Lu₂ScAlO₆ [C2/m, #12], -1.5% uniaxial deformation along [010] by MACE-MPA-0 (machine-learned potential) => energy relative to the unstrained cell 1.928 meV/atom, uniaxial stress, positive in tension -3.655 GPa